| formula | symmetry | case | theory | result |
|---|---|---|---|---|
| RaTaNbSe₄ | Pbcm | - | AMSET without the carriers' screening of phonons (r2SCAN's bands fitted to HSE06's, with spin-orbit coupling) | AMSET hole drift mobility at T = 600 K 34 cm² V⁻¹ s⁻¹; p-type PF_max (AMSET, 600 K) 13.6 μW/(cm K²); AMSET-predicted Seebeck coefficient α at n_h = 10¹⁹ cm⁻³ and T = 600 K 377 μV/K; figure of merit zT at 600 K and optimal hole doping, using an assumed value of κ_l 0.63; AMSET hole mobility along the second-best axis at 600 K 46 cm² V⁻¹ s⁻¹; hole POP scattering rate at 600 K (undoped crystal) 96.3 per ps |
| ScAsTe₃ | Pnma | temperature: 600, bands: hse06, carriers: holes, doping: 19 | AMSET without the carriers' screening of phonons (r2SCAN's bands fitted to HSE06's, with spin-orbit coupling) | AMSET hole drift mobility at T = 600 K 12 cm² V⁻¹ s⁻¹; AMSET hole mobility along the second-best axis at 600 K 13 cm² V⁻¹ s⁻¹; fraction of hole scattering due to polar phonons in the pure crystal at 600 K 94 %; hole POP scattering rate at 600 K (undoped crystal) 159.7 per ps; μ_h (p = 10¹⁹ cm⁻³, 600 K, AMSET) 11 cm² V⁻¹ s⁻¹; hole conductivity σ_p from AMSET (10¹⁹ holes/cm³, 600 K) 18 S/cm |
| CaPb4Se5 | P4/nmm | - | AMSET without the carriers' screening of phonons (r2SCAN's bands fitted to HSE06's, with spin-orbit coupling) | AMSET hole drift mobility at T = 600 K 66 cm² V⁻¹ s⁻¹; p-type PF_max (AMSET, 600 K) 9.4 μW/(cm K²); AMSET-predicted Seebeck coefficient α at n_h = 10¹⁹ cm⁻³ and T = 600 K 270 μV/K; figure of merit zT at 600 K and optimal hole doping, using an assumed value of κ_l 0.44; AMSET hole mobility along the second-best axis at 600 K 99 cm² V⁻¹ s⁻¹; hole POP scattering rate at 600 K (undoped crystal) 124.0 per ps |
| cubic Hf₃N₄ | I4̄3d | - | AMSET without the carriers' screening of phonons (r2SCAN's bands fitted to HSE06's, with spin-orbit coupling) | AMSET hole drift mobility at T = 600 K 34 cm² V⁻¹ s⁻¹; p-type PF_max (AMSET, 600 K) 12.7 μW/(cm K²); AMSET-predicted Seebeck coefficient α at n_h = 10¹⁹ cm⁻³ and T = 600 K 352 μV/K; figure of merit zT at 600 K and optimal hole doping, using an assumed value of κ_l 0.54; AMSET hole mobility along the second-best axis at 600 K 34 cm² V⁻¹ s⁻¹; hole POP scattering rate at 600 K (undoped crystal) 62.1 per ps |
| ThSnNSeI | Pmmn | temperature: 600, bands: hse06, carriers: holes, doping: 19 | AMSET without the carriers' screening of phonons (r2SCAN's bands fitted to HSE06's, with spin-orbit coupling) | AMSET hole drift mobility at T = 600 K 43 cm² V⁻¹ s⁻¹; AMSET hole mobility along the second-best axis at 600 K 59 cm² V⁻¹ s⁻¹; fraction of hole scattering due to polar phonons in the pure crystal at 600 K 97 %; hole POP scattering rate at 600 K (undoped crystal) 224.9 per ps; μ_h (p = 10¹⁹ cm⁻³, 600 K, AMSET) 41 cm² V⁻¹ s⁻¹; hole conductivity σ_p from AMSET (10¹⁹ holes/cm³, 600 K) 66 S/cm |
| Zn₂AuInTe₄ | I4̄2m | temperature: 600, bands: hse06, carriers: holes, doping: 19 | AMSET without the carriers' screening of phonons (r2SCAN's bands fitted to HSE06's, with spin-orbit coupling) | AMSET hole drift mobility at T = 600 K 49 cm² V⁻¹ s⁻¹; AMSET hole mobility along the second-best axis at 600 K 51 cm² V⁻¹ s⁻¹; fraction of hole scattering due to polar phonons in the pure crystal at 600 K 94 %; hole POP scattering rate at 600 K (undoped crystal) 67.4 per ps; μ_h (p = 10¹⁹ cm⁻³, 600 K, AMSET) 41 cm² V⁻¹ s⁻¹; hole conductivity σ_p from AMSET (10¹⁹ holes/cm³, 600 K) 65 S/cm |
| Bi₂MgTe₄ | R3̄m | - | AMSET without the carriers' screening of phonons (r2SCAN's bands fitted to HSE06's, with spin-orbit coupling) | AMSET hole drift mobility at T = 600 K 28 cm² V⁻¹ s⁻¹; p-type PF_max (AMSET, 600 K) 6.4 μW/(cm K²); AMSET-predicted Seebeck coefficient α at n_h = 10¹⁹ cm⁻³ and T = 600 K 251 μV/K; figure of merit zT at 600 K and optimal hole doping, using an assumed value of κ_l 0.31; AMSET hole mobility along the second-best axis at 600 K 40 cm² V⁻¹ s⁻¹; hole POP scattering rate at 600 K (undoped crystal) 133.1 per ps |
| CdZnSb2 | P21/c | - | AMSET without the carriers' screening of phonons (r2SCAN's bands fitted to HSE06's, with spin-orbit coupling) | AMSET hole drift mobility at T = 600 K 168 cm² V⁻¹ s⁻¹; p-type PF_max (AMSET, 600 K) 30.5 μW/(cm K²); AMSET-predicted Seebeck coefficient α at n_h = 10¹⁹ cm⁻³ and T = 600 K 290 μV/K; figure of merit zT at 600 K and optimal hole doping, using an assumed value of κ_l 0.99; AMSET hole mobility along the second-best axis at 600 K 185 cm² V⁻¹ s⁻¹; hole POP scattering rate at 600 K (undoped crystal) 35.3 per ps |
| LuCuO₃ | Pnma | - | AMSET without the carriers' screening of phonons (r2SCAN's bands fitted to HSE06's, with spin-orbit coupling) | AMSET hole drift mobility at T = 600 K 1 cm² V⁻¹ s⁻¹; p-type PF_max (AMSET, 600 K) 3.6 μW/(cm K²); AMSET-predicted Seebeck coefficient α at n_h = 10¹⁹ cm⁻³ and T = 600 K 564 μV/K; figure of merit zT at 600 K and optimal hole doping, using an assumed value of κ_l 0.20; AMSET hole mobility along the second-best axis at 600 K 1 cm² V⁻¹ s⁻¹; hole POP scattering rate at 600 K (undoped crystal) 352.4 per ps |
| AgAuGaAlTe4 | I-4 | temperature: 600, bands: hse06, carriers: holes, doping: 19 | AMSET without the carriers' screening of phonons (r2SCAN's bands fitted to HSE06's, with spin-orbit coupling) | AMSET hole drift mobility at T = 600 K 41 cm² V⁻¹ s⁻¹; AMSET hole mobility along the second-best axis at 600 K 37 cm² V⁻¹ s⁻¹; fraction of hole scattering due to polar phonons in the pure crystal at 600 K 95 %; hole POP scattering rate at 600 K (undoped crystal) 80.6 per ps; μ_h (p = 10¹⁹ cm⁻³, 600 K, AMSET) 33 cm² V⁻¹ s⁻¹; hole conductivity σ_p from AMSET (10¹⁹ holes/cm³, 600 K) 54 S/cm |
| CdTe₂ | Pa3̄ | temperature: 600, bands: hse06, carriers: holes, doping: 19 | AMSET without the carriers' screening of phonons (r2SCAN's bands fitted to HSE06's, with spin-orbit coupling) | AMSET hole drift mobility at T = 600 K 35 cm² V⁻¹ s⁻¹; AMSET hole mobility along the second-best axis at 600 K 35 cm² V⁻¹ s⁻¹; fraction of hole scattering due to polar phonons in the pure crystal at 600 K 95 %; hole POP scattering rate at 600 K (undoped crystal) 114.8 per ps; μ_h (p = 10¹⁹ cm⁻³, 600 K, AMSET) 33 cm² V⁻¹ s⁻¹; hole conductivity σ_p from AMSET (10¹⁹ holes/cm³, 600 K) 53 S/cm |
| CdTe | P6₄22 | - | AMSET without the carriers' screening of phonons (r2SCAN's bands fitted to HSE06's, with spin-orbit coupling) | AMSET hole drift mobility at T = 600 K 24 cm² V⁻¹ s⁻¹; p-type PF_max (AMSET, 600 K) 10.1 μW/(cm K²); AMSET-predicted Seebeck coefficient α at n_h = 10¹⁹ cm⁻³ and T = 600 K 362 μV/K; figure of merit zT at 600 K and optimal hole doping, using an assumed value of κ_l 0.47; AMSET hole mobility along the second-best axis at 600 K 15 cm² V⁻¹ s⁻¹; hole POP scattering rate at 600 K (undoped crystal) 172.6 per ps |
| tetragonal CsN3 | I4/mcm | temperature: 600, bands: hse06, carriers: holes, doping: 19 | AMSET without the carriers' screening of phonons (r2SCAN's bands fitted to HSE06's, with spin-orbit coupling) | AMSET hole drift mobility at T = 600 K 0.0 cm² V⁻¹ s⁻¹; AMSET hole mobility along the second-best axis at 600 K 0.0 cm² V⁻¹ s⁻¹; fraction of hole scattering due to polar phonons in the pure crystal at 600 K 98 %; hole POP scattering rate at 600 K (undoped crystal) 2853.4 per ps; μ_h (p = 10¹⁹ cm⁻³, 600 K, AMSET) 0.0 cm² V⁻¹ s⁻¹; hole conductivity σ_p from AMSET (10¹⁹ holes/cm³, 600 K) 0.00 S/cm |
| CsPbSb | P6₃mc | temperature: 600, bands: hse06, carriers: holes, doping: 19 | AMSET without the carriers' screening of phonons (r2SCAN's bands fitted to HSE06's, with spin-orbit coupling) | AMSET hole drift mobility at T = 600 K 142 cm² V⁻¹ s⁻¹; AMSET hole mobility along the second-best axis at 600 K 153 cm² V⁻¹ s⁻¹; fraction of hole scattering due to polar phonons in the pure crystal at 600 K 91 %; hole POP scattering rate at 600 K (undoped crystal) 47.7 per ps; μ_h (p = 10¹⁹ cm⁻³, 600 K, AMSET) 99 cm² V⁻¹ s⁻¹; hole conductivity σ_p from AMSET (10¹⁹ holes/cm³, 600 K) 161 S/cm |
| Cs₂MgSnCl₆ | Fm3̄m | temperature: 600, bands: hse06, carriers: holes, doping: 19 | AMSET without the carriers' screening of phonons (r2SCAN's bands fitted to HSE06's, with spin-orbit coupling) | AMSET hole drift mobility at T = 600 K 1 cm² V⁻¹ s⁻¹; AMSET hole mobility along the second-best axis at 600 K 1 cm² V⁻¹ s⁻¹; fraction of hole scattering due to polar phonons in the pure crystal at 600 K 89 %; hole POP scattering rate at 600 K (undoped crystal) 1546.5 per ps; μ_h (p = 10¹⁹ cm⁻³, 600 K, AMSET) 1 cm² V⁻¹ s⁻¹; hole conductivity σ_p from AMSET (10¹⁹ holes/cm³, 600 K) 1 S/cm |
| AgAlGeTe₄ | I4̄ | temperature: 600, bands: hse06, carriers: holes, doping: 19 | AMSET without the carriers' screening of phonons (r2SCAN's bands fitted to HSE06's, with spin-orbit coupling) | AMSET hole drift mobility at T = 600 K 89 cm² V⁻¹ s⁻¹; AMSET hole mobility along the second-best axis at 600 K 99 cm² V⁻¹ s⁻¹; fraction of hole scattering due to polar phonons in the pure crystal at 600 K 90 %; hole POP scattering rate at 600 K (undoped crystal) 43.2 per ps; μ_h (p = 10¹⁹ cm⁻³, 600 K, AMSET) 59 cm² V⁻¹ s⁻¹; hole conductivity σ_p from AMSET (10¹⁹ holes/cm³, 600 K) 94 S/cm |
| Ba₄As₂Se | I4̄2d | temperature: 600, bands: hse06, carriers: holes, doping: 19 | AMSET without the carriers' screening of phonons (r2SCAN's bands fitted to HSE06's, with spin-orbit coupling) | AMSET hole drift mobility at T = 600 K 4 cm² V⁻¹ s⁻¹; AMSET hole mobility along the second-best axis at 600 K 4 cm² V⁻¹ s⁻¹; fraction of hole scattering due to polar phonons in the pure crystal at 600 K 99 %; hole POP scattering rate at 600 K (undoped crystal) 359.0 per ps; μ_h (p = 10¹⁹ cm⁻³, 600 K, AMSET) 4 cm² V⁻¹ s⁻¹; hole conductivity σ_p from AMSET (10¹⁹ holes/cm³, 600 K) 6 S/cm |
| kesterite Ag₂ZnSnTe₄ | - | temperature: 600, bands: hse06, carriers: holes, doping: 19 | AMSET without the carriers' screening of phonons (r2SCAN's bands fitted to HSE06's, with spin-orbit coupling) | AMSET hole drift mobility at T = 600 K 65 cm² V⁻¹ s⁻¹; AMSET hole mobility along the second-best axis at 600 K 62 cm² V⁻¹ s⁻¹; fraction of hole scattering due to polar phonons in the pure crystal at 600 K 87 %; hole POP scattering rate at 600 K (undoped crystal) 48.4 per ps; μ_h (p = 10¹⁹ cm⁻³, 600 K, AMSET) 50 cm² V⁻¹ s⁻¹; hole conductivity σ_p from AMSET (10¹⁹ holes/cm³, 600 K) 80 S/cm |
| pyrite-type RuTe₂ | - | temperature: 600, bands: hse06, carriers: holes, doping: 21 | AMSET (r2SCAN's bands fitted to HSE06's, with spin-orbit coupling) | AMSET hole drift mobility at T = 600 K 32 cm² V⁻¹ s⁻¹; AMSET hole mobility along the second-best axis at 600 K 32 cm² V⁻¹ s⁻¹; fraction of hole scattering due to polar phonons in the pure crystal at 600 K 94 %; hole POP scattering rate at 600 K (undoped crystal) 47.4 per ps; AMSET hole mobility at p = 10²¹ cm⁻³ and 600 K 57 cm² V⁻¹ s⁻¹; p-type conductivity from AMSET at 600 K and a carrier density of 10²¹ cm⁻³ 9134 S/cm |
| Rb₂In₆As₄Se | Fmm2 | temperature: 600, bands: hse06, carriers: holes, doping: 19 | AMSET without the carriers' screening of phonons (r2SCAN's bands fitted to HSE06's, with spin-orbit coupling) | AMSET hole drift mobility at T = 600 K 6 cm² V⁻¹ s⁻¹; AMSET hole mobility along the second-best axis at 600 K 6 cm² V⁻¹ s⁻¹; fraction of hole scattering due to polar phonons in the pure crystal at 600 K 98 %; hole POP scattering rate at 600 K (undoped crystal) 184.0 per ps; μ_h (p = 10¹⁹ cm⁻³, 600 K, AMSET) 6 cm² V⁻¹ s⁻¹; hole conductivity σ_p from AMSET (10¹⁹ holes/cm³, 600 K) 9 S/cm |
| Cu2CdTiTe4 | P-42m | temperature: 600, bands: hse06, carriers: holes, doping: 19 | AMSET without the carriers' screening of phonons (r2SCAN's bands fitted to HSE06's, with spin-orbit coupling) | AMSET hole drift mobility at T = 600 K 28 cm² V⁻¹ s⁻¹; AMSET hole mobility along the second-best axis at 600 K 41 cm² V⁻¹ s⁻¹; fraction of hole scattering due to polar phonons in the pure crystal at 600 K 92 %; hole POP scattering rate at 600 K (undoped crystal) 114.4 per ps; μ_h (p = 10¹⁹ cm⁻³, 600 K, AMSET) 25 cm² V⁻¹ s⁻¹; hole conductivity σ_p from AMSET (10¹⁹ holes/cm³, 600 K) 39 S/cm |
| Cu₃Au₃Nb₂Se₈ | R3m | temperature: 600, bands: hse06, carriers: holes, doping: 19 | AMSET without the carriers' screening of phonons (r2SCAN's bands fitted to HSE06's, with spin-orbit coupling) | AMSET hole drift mobility at T = 600 K 44 cm² V⁻¹ s⁻¹; AMSET hole mobility along the second-best axis at 600 K 47 cm² V⁻¹ s⁻¹; fraction of hole scattering due to polar phonons in the pure crystal at 600 K 88 %; hole POP scattering rate at 600 K (undoped crystal) 40.8 per ps; μ_h (p = 10¹⁹ cm⁻³, 600 K, AMSET) 26 cm² V⁻¹ s⁻¹; hole conductivity σ_p from AMSET (10¹⁹ holes/cm³, 600 K) 42 S/cm |
| NaBiTe₂ | Fd3̄m | temperature: 600, bands: hse06, carriers: holes, doping: 19 | AMSET without the carriers' screening of phonons (r2SCAN's bands fitted to HSE06's, with spin-orbit coupling) | AMSET hole drift mobility at T = 600 K 3 cm² V⁻¹ s⁻¹; AMSET hole mobility along the second-best axis at 600 K 3 cm² V⁻¹ s⁻¹; fraction of hole scattering due to polar phonons in the pure crystal at 600 K 97 %; hole POP scattering rate at 600 K (undoped crystal) 388.2 per ps; μ_h (p = 10¹⁹ cm⁻³, 600 K, AMSET) 3 cm² V⁻¹ s⁻¹; hole conductivity σ_p from AMSET (10¹⁹ holes/cm³, 600 K) 5 S/cm |